second transition state in the aqueous cleavage of the Si-P bond of SiF3-PH2 (a cluster model of phosphorus-doped silicon) by water, 3 further explicit waters, in pure water, associative path; at this point: H transfer by B3LYP-D4/C-PCM -> Si–P(leaving group) distance 2.263 Å, imaginary frequency magnitude 481 cm^-1